Relaxed structures from a DFT study of Ni(CH3N(CH3)CH2CHN(CH3)CH3)Cl2 adsorbed on Ni/Si-terminated NiSi(010) (axes b < a < c)

They can include metastable forms and reference structures, such as a clean host or a free molecule. Learned potentials proposed many of the starting structures, and made any amorphous part.

A slab (C6Cl2H15N2Ni61Si60), relaxed in rev-vdW-DF2 with the first 48 atoms held:
146
Lattice="15.2252 0 0 -4.7476 11.3801 0 0 0 25" pbc="T T F"
Ni 6.304 1.151 6
Ni 13.917 1.151 6
Ni 0.941 2.584 6
Ni 8.554 2.584 6
Si 3.21 2.788 6
Si 10.822 2.788 6
Si -1.292 3.429 6
Si 6.32 3.429 6
Ni 2.184 4.944 6
Ni 9.797 4.944 6
Ni 4.434 6.378 6
Ni 12.046 6.378 6
Si -0.91 6.582 6
Si 6.702 6.582 6
Si 2.2 7.222 6
Si 9.813 7.222 6
Ni -1.936 8.738 6
Ni 5.677 8.738 6
Ni 0.314 10.171 6
Ni 7.926 10.171 6
Si 2.582 10.375 6
Si 10.195 10.375 6
Si -1.92 11.015 6
Si 5.693 11.015 6
Si 4.785 0.365 7.682
Si 12.397 0.365 7.682
Si 0.283 1.005 7.682
Si 7.895 1.005 7.682
Ni 2.552 1.209 7.682
Ni 10.164 1.209 7.682
Ni 4.801 2.643 7.682
Ni 12.414 2.643 7.682
Si 0.665 4.158 7.682
Si 8.277 4.158 7.682
Si 3.775 4.798 7.682
Si 11.388 4.798 7.682
Ni -1.569 5.003 7.682
Ni 6.044 5.003 7.682
Ni 0.681 6.436 7.682
Ni 8.294 6.436 7.682
Si 4.157 7.952 7.682
Si 11.77 7.952 7.682
Si -0.345 8.592 7.682
Si 7.268 8.592 7.682
Ni 1.924 8.796 7.682
Ni 9.537 8.796 7.682
Ni -3.439 10.229 7.682
Ni 4.174 10.229 7.682
Ni 6.294 1.153 9.324
Si 3.201 2.811 9.332
Si 10.818 2.782 9.345
Si 6.324 3.434 9.341
Si 2.575 10.376 9.338
Si 10.157 10.364 9.345
Si -1.902 10.995 9.334
Si 5.684 10.97 9.317
Ni 13.902 1.149 9.401
Ni 0.937 2.591 9.384
Ni 8.536 2.582 9.35
Si -1.295 3.433 9.375
Ni 9.771 4.94 9.35
Ni 2.181 4.95 9.356
Ni 4.443 6.373 9.352
Ni 12.036 6.371 9.405
Si -0.903 6.553 9.377
Si 6.724 6.575 9.386
Si 2.204 7.214 9.355
Si 9.75 7.225 9.394
Ni -1.925 8.72 9.403
Ni 5.67 8.709 9.353
Ni 0.32 10.158 9.352
Ni 7.908 10.15 9.366
Ni 10.112 1.175 10.934
Si 4.822 0.407 11.001
Si 12.311 0.379 11.004
Si 0.328 0.977 11.014
Si 7.853 0.985 11.019
Ni 2.592 1.211 10.973
Ni 4.803 2.665 10.985
Si 0.685 4.206 11.044
Si 8.232 4.177 11.026
Si 11.392 4.69 10.965
Si 3.8 4.802 11.033
Ni 6.059 5.001 11.04
Si 11.675 8.021 10.959
Si -0.263 8.551 11.033
Ni 1.981 8.783 11.031
Ni 4.144 10.241 11.011
Ni -3.476 10.27 11.003
Ni 12.399 2.65 11.085
Ni -1.517 4.965 11.117
Ni 0.689 6.453 11.091
Si 4.176 7.95 11.051
Si 7.237 8.601 11.071
Ni 8.268 6.474 11.168
Ni 9.511 8.783 11.152
Ni 12.015 6.31 12.305
Ni -1.992 8.727 12.389
Ni 13.88 1.133 12.463
Ni 0.971 2.548 12.483
Ni 8.458 2.55 12.545
Ni 9.785 4.84 12.5
Ni 0.341 10.163 12.513
Si -1.78 10.967 12.539
Ni 6.275 1.129 12.606
Si 10.684 2.718 12.607
Ni 2.203 4.903 12.586
Ni 4.412 6.338 12.608
Ni 5.62 8.756 12.614
Ni 7.827 10.21 12.556
Si 3.221 2.85 12.669
Si -1.151 3.375 12.709
Si 6.323 3.405 12.709
Si -1.036 6.656 12.729
Si 6.613 6.686 12.726
Si 2.305 7.171 12.674
Si 2.585 10.454 12.707
Si 10.084 10.46 12.668
Si 5.699 11.053 12.705
Si 9.95 7.123 12.801
Ni 11.74 7.852 14.099
H 12.035 4.952 14.617
N -1.351 3.885 14.713
C -0.719 6.479 14.653
H -0.59 9.063 14.668
Cl 10.996 10.03 14.654
H 11.888 3.176 14.8
H 0.527 4.783 14.839
H 0.276 6.932 14.837
Cl 9.645 6.96 15.047
H 13.819 1.8 15.127
C 12.458 4.063 15.11
H 0.225 2.525 15.17
C -0.494 5.054 15.162
C -0.829 2.684 15.435
N -1.727 7.399 15.351
C -1.022 8.682 15.604
H -1.734 9.427 15.982
H 12.39 4.15 16.206
H -0.503 5.022 16.267
H -0.21 8.534 16.343
H -0.932 2.843 16.521
H 12.354 6.07 16.567
C -2.22 6.94 16.665
H -2.82 7.752 17.097
H -1.391 6.717 17.364

A slab (C6Cl2H15N2Ni61Si60), relaxed in rev-vdW-DF2 with the first 48 atoms held:
146
Lattice="15.2252 0 0 -4.7476 11.3801 0 0 0 25" pbc="T T F"
Ni 6.304 1.151 6
Ni 13.917 1.151 6
Ni 0.941 2.584 6
Ni 8.554 2.584 6
Si 3.21 2.788 6
Si 10.822 2.788 6
Si -1.292 3.429 6
Si 6.32 3.429 6
Ni 2.184 4.944 6
Ni 9.797 4.944 6
Ni 4.434 6.378 6
Ni 12.046 6.378 6
Si -0.91 6.582 6
Si 6.702 6.582 6
Si 2.2 7.222 6
Si 9.813 7.222 6
Ni -1.936 8.738 6
Ni 5.677 8.738 6
Ni 0.314 10.171 6
Ni 7.926 10.171 6
Si 2.582 10.375 6
Si 10.195 10.375 6
Si -1.92 11.015 6
Si 5.693 11.015 6
Si 4.785 0.365 7.682
Si 12.397 0.365 7.682
Si 0.283 1.005 7.682
Si 7.895 1.005 7.682
Ni 2.552 1.209 7.682
Ni 10.164 1.209 7.682
Ni 4.801 2.643 7.682
Ni 12.414 2.643 7.682
Si 0.665 4.158 7.682
Si 8.277 4.158 7.682
Si 3.775 4.798 7.682
Si 11.388 4.798 7.682
Ni -1.569 5.003 7.682
Ni 6.044 5.003 7.682
Ni 0.681 6.436 7.682
Ni 8.294 6.436 7.682
Si 4.157 7.952 7.682
Si 11.77 7.952 7.682
Si -0.345 8.592 7.682
Si 7.268 8.592 7.682
Ni 1.924 8.796 7.682
Ni 9.537 8.796 7.682
Ni -3.439 10.229 7.682
Ni 4.174 10.229 7.682
Si 10.713 2.888 9.228
Si -1.189 3.318 9.221
Si -1.027 6.696 9.218
Si 2.304 7.134 9.237
Si 2.454 10.475 9.2
Si 5.842 10.906 9.201
Ni 13.973 1.051 9.408
Ni 6.231 1.188 9.367
Ni 0.988 2.513 9.391
Ni 8.455 2.62 9.394
Si 3.249 2.708 9.409
Si 6.245 3.47 9.417
Ni 2.239 4.863 9.39
Ni 9.715 4.987 9.386
Ni 4.477 6.305 9.384
Ni 11.949 6.428 9.37
Si 6.753 6.499 9.432
Si 9.72 7.279 9.441
Ni 5.735 8.642 9.359
Ni -2.008 8.797 9.412
Ni 7.992 10.092 9.381
Ni 0.229 10.204 9.363
Si -1.98 11.075 9.438
Si 10.263 10.298 9.451
Ni 4.175 10.232 10.583
Ni 10.173 1.178 10.659
Ni 12.405 2.639 10.716
Ni -1.57 5.001 10.662
Ni 0.658 6.47 10.679
Ni 1.937 8.802 10.738
Si 0.574 4.205 10.92
Si 11.422 4.717 10.928
Si 4.1 7.981 10.924
Si 12.347 0.378 10.971
Si 7.902 0.899 10.976
Si -0.285 8.556 10.97
Si 4.903 0.331 11.205
Si 0.293 1.064 11.175
Ni 2.635 1.173 11.241
Ni 4.751 2.646 11.169
Si 8.354 4.131 11.192
Si 3.731 4.82 11.207
Ni 8.216 6.436 11.243
Si 11.83 7.935 11.169
Si 7.238 8.675 11.193
Ni 6.049 4.909 11.255
Ni 9.54 8.753 11.285
Ni -3.492 10.209 11.257
Ni 13.708 1.336 12.547
Ni 8.857 2.266 12.546
Ni 1.833 5.187 12.53
Ni 12.311 6.093 12.528
Ni 5.332 9.02 12.534
Si 6.62 3.01 12.602
Si -1.517 3.718 12.6
Ni 9.996 4.672 12.626
Si -0.584 6.397 12.641
Ni 4.141 6.543 12.605
Si 6.352 6.829 12.636
Si 10.093 6.896 12.594
Ni -1.738 8.457 12.615
Si 3.019 10.088 12.554
Si 5.499 11.365 12.612
Si 11.155 2.66 12.67
Ni 0.63 2.832 12.66
Si 2.01 7.504 12.669
Ni 0.601 9.852 12.685
Ni 7.622 10.362 12.678
Si -1.695 10.706 12.679
Ni 6.579 0.756 12.796
Si 2.903 3.027 12.761
Si 9.89 10.41 13.014
Ni 1.185 0.504 13.26
H 7.319 9.574 14.431
Cl 3.962 3.12 14.619
H 8.8 7.344 14.637
Cl 0.802 11.251 14.644
C 10.072 9.946 15.005
H 11.002 9.361 15.09
N 0.989 0.645 15.308
H -0.003 2.521 15.273
H 14.134 0.578 15.417
C 7.696 9.713 15.504
H 1.752 2.604 15.627
C 9.11 7.765 15.625
H 3.066 0.599 15.726
N 9.026 9.206 15.666
H -2.461 10.38 15.707
H 7.623 10.781 15.742
C 10.23 11.302 15.691
C 0.831 2.04 15.801
H 10.138 7.437 15.829
C 2.16 0.048 16.003
H 6.984 9.154 16.128
H 8.439 7.332 16.382
H 10.218 11.168 16.792
H 0.617 2.025 16.887
H 2.014 0.104 17.098

A slab (C6Cl2H15N2Ni61Si60, net moment 0.8 μB), relaxed in rev-vdW-DF2 with the first 48 atoms held:
146
Lattice="15.2252 0 0 -4.7476 11.3801 0 0 0 25" pbc="T T F"
Ni 6.304 1.151 6
Ni 13.917 1.151 6
Ni 0.941 2.584 6
Ni 8.554 2.584 6
Si 3.21 2.788 6
Si 10.822 2.788 6
Si -1.292 3.429 6
Si 6.32 3.429 6
Ni 2.184 4.944 6
Ni 9.797 4.944 6
Ni 4.434 6.378 6
Ni 12.046 6.378 6
Si -0.91 6.582 6
Si 6.702 6.582 6
Si 2.2 7.222 6
Si 9.813 7.222 6
Ni -1.936 8.738 6
Ni 5.677 8.738 6
Ni 0.314 10.171 6
Ni 7.926 10.171 6
Si 2.582 10.375 6
Si 10.195 10.375 6
Si -1.92 11.015 6
Si 5.693 11.015 6
Si 4.785 0.365 7.682
Si 12.397 0.365 7.682
Si 0.283 1.005 7.682
Si 7.895 1.005 7.682
Ni 2.552 1.209 7.682
Ni 10.164 1.209 7.682
Ni 4.801 2.643 7.682
Ni 12.414 2.643 7.682
Si 0.665 4.158 7.682
Si 8.277 4.158 7.682
Si 3.775 4.798 7.682
Si 11.388 4.798 7.682
Ni -1.569 5.003 7.682
Ni 6.044 5.003 7.682
Ni 0.681 6.436 7.682
Ni 8.294 6.436 7.682
Si 4.157 7.952 7.682
Si 11.77 7.952 7.682
Si -0.345 8.592 7.682
Si 7.268 8.592 7.682
Ni 1.924 8.796 7.682
Ni 9.537 8.796 7.682
Ni -3.439 10.229 7.682
Ni 4.174 10.229 7.682
Si 3.095 2.911 9.195
Si 6.444 3.309 9.216
Si 6.568 6.7 9.203
Si 9.95 7.1 9.205
Si 10.069 10.492 9.2
Si -1.796 10.87 9.2
Ni 0.851 2.623 9.346
Ni 6.36 1.04 9.403
Ni 13.828 1.2 9.379
Ni 8.619 2.512 9.391
Si 10.895 2.724 9.433
Si -1.367 3.478 9.419
Ni 9.878 4.854 9.425
Ni 2.108 4.992 9.375
Ni 12.107 6.297 9.387
Ni 4.332 6.429 9.382
Si -0.842 6.506 9.436
Si 2.111 7.271 9.424
Ni -1.888 8.621 9.414
Ni 5.577 8.787 9.401
Ni 0.368 10.084 9.38
Ni 7.822 10.229 9.373
Si 2.64 10.283 9.431
Si 5.598 11.071 9.438
Ni 2.557 1.19 10.576
Ni 4.782 2.635 10.645
Ni 8.274 6.465 10.637
Ni 9.541 8.782 10.614
Ni 6.069 4.995 10.662
Ni -3.472 10.215 10.652
Si 0.322 0.932 10.908
Si 8.203 4.208 10.931
Si 3.845 4.731 10.909
Si 7.297 8.542 10.92
Si 4.675 0.348 10.984
Si 11.661 7.931 11.006
Si 12.475 0.365 11.206
Si 7.879 1.091 11.207
Si 0.757 4.126 11.171
Ni -1.498 4.923 11.234
Si 4.162 7.88 11.248
Si -0.37 8.75 11.245
Ni 1.929 8.713 11.244
Ni 10.18 1.162 11.255
Ni 12.359 2.68 11.258
Si 11.441 5.111 11.342
Ni 0.636 6.448 11.255
Ni 4.089 10.219 11.261
Si 2.499 0.027 12.547
Ni 5.962 1.442 12.534
Ni 1.273 2.251 12.52
Ni 9.449 5.259 12.539
Ni 8.227 9.856 12.546
Ni 14.155 0.868 12.626
Si 3.605 2.573 12.644
Ni 8.257 2.799 12.635
Si 10.471 3.132 12.558
Si 6.12 3.775 12.642
Ni 2.441 4.595 12.579
Ni 4.7 6.029 12.598
Si 7.018 6.409 12.593
Si -1.264 6.815 12.592
Si 9.434 7.62 12.599
Ni 5.868 8.459 12.608
Ni -2.311 9.03 12.566
Si 10.548 10.206 12.646
Si 2.13 10.655 12.559
Si 5.983 10.695 12.642
Si -0.972 3.102 12.651
Si 2.423 6.869 12.796
Ni -0.114 10.446 12.854
Ni 11.596 6.805 12.982
H 0.751 5.365 14.304
Ni -1.571 7.561 14.62
H 1.275 8.093 14.641
H 4.137 8.904 14.588
C 1.9 7.19 14.714
H 4.611 6.39 14.836
Cl -0.548 9.602 14.964
H -1.212 4.571 15.174
C 1.014 6.014 15.157
Cl 11.599 6.792 15.277
C 3.525 8.802 15.519
H 2.719 9.55 15.487
N 2.965 7.471 15.654
N -0.289 6.376 15.802
C 3.995 6.463 15.779
H 1.574 5.382 15.872
H 3.573 5.467 15.965
C -0.974 5.096 16.11
H 4.183 9.018 16.373
H -1.907 5.297 16.645
H 4.675 6.724 16.602
H -0.317 4.455 16.727
H 0.515 8.015 16.887
C -0.045 7.094 17.075
H -1.011 7.343 17.534
H 0.535 6.453 17.763

A slab (C6Cl2H15N2Ni61Si60, net moment 0.4 μB), relaxed in rev-vdW-DF2 with the first 48 atoms held:
146
Lattice="15.2252 0 0 -4.7476 11.3801 0 0 0 25" pbc="T T F"
Ni 6.304 1.151 6
Ni 13.917 1.151 6
Ni 0.941 2.584 6
Ni 8.554 2.584 6
Si 3.21 2.788 6
Si 10.822 2.788 6
Si -1.292 3.429 6
Si 6.32 3.429 6
Ni 2.184 4.944 6
Ni 9.797 4.944 6
Ni 4.434 6.378 6
Ni 12.046 6.378 6
Si -0.91 6.582 6
Si 6.702 6.582 6
Si 2.2 7.222 6
Si 9.813 7.222 6
Ni -1.936 8.738 6
Ni 5.677 8.738 6
Ni 0.314 10.171 6
Ni 7.926 10.171 6
Si 2.582 10.375 6
Si 10.195 10.375 6
Si -1.92 11.015 6
Si 5.693 11.015 6
Si 4.785 0.365 7.682
Si 12.397 0.365 7.682
Si 0.283 1.005 7.682
Si 7.895 1.005 7.682
Ni 2.552 1.209 7.682
Ni 10.164 1.209 7.682
Ni 4.801 2.643 7.682
Ni 12.414 2.643 7.682
Si 0.665 4.158 7.682
Si 8.277 4.158 7.682
Si 3.775 4.798 7.682
Si 11.388 4.798 7.682
Ni -1.569 5.003 7.682
Ni 6.044 5.003 7.682
Ni 0.681 6.436 7.682
Ni 8.294 6.436 7.682
Si 4.157 7.952 7.682
Si 11.77 7.952 7.682
Si -0.345 8.592 7.682
Si 7.268 8.592 7.682
Ni 1.924 8.796 7.682
Ni 9.537 8.796 7.682
Ni -3.439 10.229 7.682
Ni 4.174 10.229 7.682
Ni 13.908 1.108 9.343
Ni 8.536 2.582 9.349
Si 10.801 2.778 9.334
Si -1.281 3.369 9.304
Ni 4.454 6.364 9.346
Si -0.947 6.626 9.304
Si 2.239 7.202 9.323
Si 2.559 10.384 9.341
Si 5.722 10.991 9.338
Ni 6.285 1.148 9.379
Ni 0.943 2.556 9.372
Si 3.22 2.767 9.383
Si 6.295 3.415 9.363
Ni 2.2 4.925 9.372
Ni 9.773 4.939 9.362
Ni 12.006 6.391 9.376
Si 6.726 6.583 9.377
Si 9.784 7.209 9.355
Ni 5.687 8.72 9.366
Ni -1.954 8.757 9.361
Ni 0.29 10.189 9.405
Ni 7.937 10.152 9.375
Si 10.212 10.364 9.372
Si -1.934 11.035 9.367
Ni -1.584 5.006 10.87
Ni 0.681 6.452 10.942
Si 7.948 0.991 11.012
Ni 10.204 1.183 10.996
Ni 12.413 2.624 10.981
Si 0.596 4.215 10.95
Si 8.282 4.172 11.045
Si 11.394 4.741 10.994
Ni 6.061 4.991 11.031
Si 4.149 7.945 11.032
Si -0.321 8.547 11.008
Ni 1.947 8.77 10.989
Ni 9.537 8.757 11.047
Ni 4.172 10.222 10.982
Si 4.738 0.406 11.089
Si 12.438 0.371 11.082
Si 0.227 1.014 11.085
Ni 2.536 1.194 11.091
Ni 4.771 2.671 11.142
Si 3.803 4.814 11.053
Ni 8.258 6.46 11.134
Si 11.772 7.993 11.06
Si 7.26 8.622 11.101
Ni -3.421 10.264 11.094
Ni 6.34 1.109 12.534
Ni 0.788 2.668 12.474
Ni 2.115 4.915 12.511
Ni 12.074 6.305 12.483
Ni 0.304 10.114 12.511
Si 10.123 10.422 12.548
Ni 8.597 2.542 12.557
Si -1.323 3.524 12.642
Ni 9.822 4.863 12.566
Ni 4.345 6.365 12.61
Ni -1.898 8.666 12.565
Ni 5.599 8.726 12.606
Si 2.562 10.417 12.628
Si 3.04 2.802 12.681
Si 10.861 2.823 12.685
Si 6.468 3.38 12.653
Si -0.891 6.566 12.656
Si 6.576 6.646 12.693
Si 9.918 7.116 12.668
Si 2.207 7.194 12.677
Ni 7.871 10.186 12.662
Si 5.724 10.995 12.665
Ni 13.87 1.165 12.778
Si -1.855 10.96 12.791
H 1.294 0.962 14.031
C 2.281 0.605 14.396
H 4.97 0.885 14.486
H -2.375 9.005 14.548
N 3.098 1.89 14.569
Cl 9.325 8.05 14.683
Ni 9.727 10.288 14.662
C 4.457 1.638 15.109
H 5.031 2.573 15.087
Cl 13.819 0.974 15.187
H 1.36 2.967 15.177
H 2.902 3.856 15.335
C 2.417 2.878 15.465
H 11.768 8.06 15.607
C -2.823 8.951 15.561
N -3.617 10.164 15.822
C -2.731 11.357 15.778
H 4.402 1.275 16.147
H -1.992 8.862 16.286
H -1.784 11.095 16.29
H 1.511 0.742 16.386
H 2.502 2.57 16.517
C -4.169 10.057 17.194
H 10.45 9.145 17.266
H 10.425 10.93 17.407
H -3.356 9.999 17.943
